Simulation summary

PET-OMAD-S (machine-learned potential) gives In5SiS4 [I4/m] a frequency of the lowest Γ-point optical mode (negative values denote imaginary frequencies) of 60.87 1/cm.
GGA-PBEsol predicts that trigonal PtCu2 [P-3m1, No. 164] has a formation energy from the elements of -0.09 eV per atom.